Calculated properties

Lu16Zr15SnO56 in Cm, No. 8
functional: HSE06 hybrid DFT
calculated bandgap: 5.69 eV

RaPb7Zr4Ti4O24 in Fmm2
functional: r²SCANh
heat of formation: -2.72 eV per atom

Ru2Sn3 in I-42m, No. 121, neutral tin vacancy defect
functional: r2SCAN meta-GGA
change in net spin moment caused by a single vacancy: 0.00 μ_B

(201)-oriented Mn5Ga2Si surface in Cmcm, No. 63
functional: r2SCAN meta-GGA
surface formation energy: 1.63 J/m^2